Crystal; Space group; System; Functional; Remark; Top optical phonon [cm-1]
Mg2SrP2; P-3m1; +0.8% uniaxial strain along [0001]; DFT (PBEsol); without LO-TO splitting; 313